DFT results

Compound	Case	Functional	Result
Sn at the Σ3 (112)[11̄0] coherent twin boundary in bcc W	substituting for W, 8.13 solute atoms per nm²	r2SCAN meta-GGA	shortest Sn-Sn distance 2.74 Å; shortest Sn-W distance 2.82 Å; Bader charge of the Sn solute -0.08 e; expansion normal to the boundary, relative to the clean one 0.20 Å
Sn at the Σ13 (431)[-111] symmetric tilt grain boundary in bcc Mo	substituting for Mo, 3.95 solute atoms per nm²	r2SCAN meta-GGA	shortest Sn-Sn distance 2.73 Å; shortest Sn-Mo distance 2.78 Å; Bader charge of the Sn solute -0.09 e; expansion normal to the boundary, relative to the clean one 0.12 Å